Ru$_{3}$CoNiAl$_{5}$ in P4mm, tetragonal, neutral N interstitial, 40-atom cell / vdW-DF-cx / density of states within about 0.4 eV of the Fermi level: 0.486 states/eV per atom
Hf$_{3}$Ir$_{3}$GaGe$_{2}$ in P$\bar{6}$2m, hexagonal / r2SCAN / formation energy: -0.92 eV per atom
AgCd$_{2}$AlSe$_{4}$ in I$\bar{4}$2m, tetragonal / PBEsol / hole mass (harmonic mean over directions): 0.280 m_e / shear modulus (Hill average): 16.82 GPa / Young's modulus (Hill average): 45.90 GPa / elastic constant C11: 71.39 GPa / elastic constant C12: 49.85 GPa
hexagonal perovskite barium nickelate, Br at the O position, 5.56% Br / PBEsol+DMFT / largest lasting moment of a d shell in the paramagnet: 0.455 μB / largest instantaneous moment of a d shell: 1.239 μB
In$_{6}$GaSb$_{7}$ in P1, triclinic, neutral O interstitial, 28-atom cell, from the pure elements / HSE06 (remark: doubtful: it includes the strain energy of another functional's geometry) / formation energy: -1.32 eV
SrPd$_{2}$Al in R$\bar{3}$m, rhombohedral, (10$\bar{1}$0) face, 10.0 Å film / PBEsol / work function: 3.42 eV
strontium arsenide in C2/m, monoclinic, Se at the As position, 1 in 14 / PBEsol (remark: doubtful: the moment doesn't fit the electron count, so bands are partly filled on this k-mesh) / net spin moment of the cell: 0.750 μB / largest spin moment on one atom: 0.012 μB
ordered Cd$_{0.25}$Hg$_{0.75}$Se$_{0.75}$S$_{0.25}$ in R3m, rhombohedral / r2SCAN / density: 7.136 g/cm³ / mean distance to the nearest neighbour: 2.609 Å / lattice constant a: 8.650 Å / lattice constant c: 10.59 Å / mean distance from Se to its 4 nearest neighbours: 2.670 Å / mean distance from S to its 4 nearest neighbours: 2.584 Å
K$_{2}$YScTe$_{4}$ in P2/m, monoclinic, neutral Y vacancy defect, 32-atom cell / HSE06 / calculated widest gap near the Fermi level: 1.434 eV / calculated gap between filled and empty levels: 0.000 eV / largest spin moment on one atom: 0.420 μB
In2Al2BAs5 in R3m, (11-20) surface, 6.0 Å film / PBEsol / surface energy: 0.45 J/m²
ScTiCo$_{2}$ in P4/mmm, tetragonal, (110) face, 4.2 Å film / r2SCAN (remark: doubtful) / surface energy: 1.99 J/m²
monoclinic zirconia, Ru at the Zr position, 6.25% Ru / HSE06 / lattice constant a: 5.139 Å / lattice constant b: 5.166 Å / lattice constant c: 5.334 Å / mean distance from the doped site to its 7 nearest neighbours: 2.141 Å / change in volume per atom: -0.453 %
TaWS2Se2, Sb substituting for Se (next to 1 Ta and 2 W) in a sheet, 1 in 12 / LDA (remark: doubtful: it includes the strain energy of another functional's geometry) / substitution energy: 1.78 eV
Y$_{5}$PtTe$_{4}$ in I4/mmm, tetragonal, (110) face, 11.9 Å film / PBEsol / density of states within about 0.2 eV of the Fermi level: 0.629 states/eV per atom
As$_{3}$Se$_{4}$ in R$\bar{3}$m, rhombohedral, two-dimensional crystal, 2 layers / r²SCAN+D3(BJ) (remark: doubtful) / cleavage energy: 0.35 J/m²
Si$_{2}$GeN$_{4}$ in P2$_{1}$/m, monoclinic, (010) face, 7.4 Å film / PBEsol / electron affinity: 4.80 eV
Ag$_{3}$TaSe$_{2}$Te$_{2}$ in Cmm2, orthorhombic, neutral Ta vacancy defect, 32-atom cell / HISS (remark: doubtful: the moment doesn't fit the electron count, so bands are partly filled on this k-mesh) / calculated widest gap near the Fermi level: 0.975 eV / calculated gap between filled and empty levels: 0.000 eV / net spin moment of the cell: 2.252 μB / largest spin moment on one atom: 0.564 μB
ordered Sr$_{1.5}$Ca$_{0.5}$SCl$_{2}$ in Pm, monoclinic / rVV10 / formation energy: -2.53 eV per atom
Ni4CuAl5 in P4/mmm, (101) surface, 8.5 Å film / PBEsol / density of states within about 0.2 eV of the Fermi level: 0.476 states/eV per atom
W$_{4}$Mo$_{3}$ in C2/m, monoclinic / PBEsol / volume: 15.5 Å³ per atom
ordered Cd$_{0.2}$Zn$_{0.8}$Se$_{0.8}$Te$_{0.2}$ in I$\bar{4}$m2, tetragonal / Stillinger-Weber (force field) / shear modulus (Hill average): 30.34 GPa / Young's modulus (Hill average): 79.13 GPa / elastic constant C11: 121.4 GPa / elastic constant C12: 39.05 GPa / elastic constant C13: 48.57 GPa / elastic constant C33: 93.25 GPa
TiV$_{5}$Sn$_{2}$ in P$\bar{4}$m2, tetragonal, Ge at the Sn position, 1 in 8 / LDA (remark: doubtful: it includes the strain energy of another functional's geometry) / substitution energy: -0.98 eV
GdPdTl in P$\bar{6}$2m, hexagonal, (10$\bar{1}$0) face, 20.0 Å film / r2SCAN / density of states within about 0.2 eV of the Fermi level: 0.632 states/eV per atom / spin polarisation near the Fermi level: -1.78 % / largest spin moment on one atom: 7.250 μB
Na4AgI5 in R-3m, (11-20) surface, 6.7 Å film / HSE12 / ionization energy: 5.89 eV
Sc$_{2}$Mn$_{2}$Ga$_{2}$C in C2/m, monoclinic, (010) face, 6.6 Å film / PBEsol / magnetic moment: 0.41 μB per atom
ordered SrCuSc$_{0.75}$Al$_{0.25}$N in I4mm, tetragonal / HSE06 / calculated band gap: 0.00 eV
Ti2V2W3 in R-3m / PET-OMat-S (machine-learned potential) / formation energy: -0.04 eV per atom
Fe2HfSi2 in Pbcm, (010) surface, 10.4 Å film / PBEsol (remark: doubtful) / magnetic moment: 0.18 μB per atom
Nb$_{4}$GaTe$_{6}$Se$_{2}$ in Imm2, orthorhombic, neutral Se vacancy defect, 26-atom cell / PBEsol (remark: doubtful: the average over energy may be far from the value at the Fermi level itself, and can even change the other way) / density of states within about 0.4 eV of the Fermi level: 0.522 states/eV per atom
Rh$_{3}$NiAl$_{6}$ in P3m1, trigonal, (11$\bar{2}$0) face, 8.2 Å film / r2SCAN / mean distance to the nearest neighbour: 2.478 Å / distance between the film's outermost nuclei: 6.222 Å / shortest distance between two atoms: 2.414 Å
Ta$_{4}$BiS$_{7}$ in Cm, monoclinic, middle pair / r2SCAN (remark: doubtful: it includes the strain energy of another functional's geometry) / interaction energy of the pair (negative for attraction): 0.107 eV
cubic Rb$_{2}$HgC$_{4}$N$_{4}$, B at the C position, 1 in 16 / HSE06 / calculated widest gap near the Fermi level: 4.238 eV / calculated gap between filled and empty levels: 1.899 eV / net spin moment of the cell: 1 μB / largest spin moment on one atom: 0.130 μB